Simulation summary

Within DFT-r2SCAN, Ta13W3 (space group No. 221) is found to have a magnetic moment of 0.00 μB per atom.

ordered DySe0.25S0.75 (space group No. 194) was studied in DFT-r2SCAN (remark: 4f moments left out), where its magnetic moment equals 0.00 μB per atom.

Zr4Os2C (space group Fd-3m) was studied in DFT-r2SCAN, where its magnetic moment equals 0.00 μB per atom.

Within r2SCAN+rVV10, Li2Pb2S3 (space group No. 12) is found to have a magnetic moment of 0.00 μB per atom.

Within r2SCAN+rVV10, La4Ni2Ru (space group No. 122) is found to have a magnetic moment of 0.00 μB per atom.

AlGeO3 (space group No. 162) was studied in DFT-HSE06, where its magnetic moment equals 0.00 μB per atom.

Within HSE06+D3, Cs3Hg2MnCl9 (space group No. 164) is found to have a magnetic moment of 0.00 μB per atom.

Nb18VGa11 (space group No. 5) was studied in DFT-PBEsol, where its magnetic moment equals 0.00 μB per atom.

Within HSE06+D3, As4Se4 (space group P21/c) is found to have a magnetic moment of 0.00 μB per atom.

Within DFT-r2SCAN, Pd5Ag2Sn (space group No. 139) is found to have a magnetic moment of 0.00 μB per atom.

Within r2SCANh, BaAu2SiSe4 (space group No. 20) is found to have a magnetic moment of 0.00 μB per atom.

Within r2SCAN0, Ba16Zr7MoO32 (space group No. 123) (remark: the magnetic order is undecided) is found to have a magnetic moment of 0.04 μB per atom.

Na2Pb(C2O4)2 (space group C2/c) was studied in DFT-r2SCAN, where its magnetic moment equals 0.00 μB per atom.

Within DFT-r2SCAN, NdCuIn (space group P-62m) (remark: 4f moments left out) is found to have a magnetic moment of 0.00 μB per atom.

Within DFT-r2SCAN, BaMo(AsO4)2 (space group No. 12) is found to have a magnetic moment of 0.00 μB per atom.

Ca7SnN6 (space group No. 72) was studied in DFT-r2SCAN, where its magnetic moment equals 0.00 μB per atom.

Rb4SrI6 (space group No. 167) was studied in DFT-r2SCAN, where its magnetic moment equals 0.00 μB per atom.

ZnGa3 (space group No. 221) was studied in DFT-r2SCAN, where its magnetic moment equals 0.00 μB per atom.

chalcopyrite AgInTe2 was studied in r2SCAN+rVV10, where its magnetic moment equals 0.00 μB per atom.

NaSr2 (space group No. 12) was studied in DFT-r2SCAN, where its magnetic moment equals 0.00 μB per atom.

Within DFT-HSE06, NaBi4Cu3W8O32 (space group No. 2) is found to have a magnetic moment of 0.00 μB per atom.

Ba24Sc23GaO60 (space group Pm) was studied in DFT-r2SCAN, where its magnetic moment equals 0.00 μB per atom.

Within DFT-r2SCAN, Sc2O2S (space group No. 194) is found to have a magnetic moment of 0.00 μB per atom.

PdGeSb (space group No. 198) was studied in r2SCAN+rVV10, where its magnetic moment equals 0.00 μB per atom.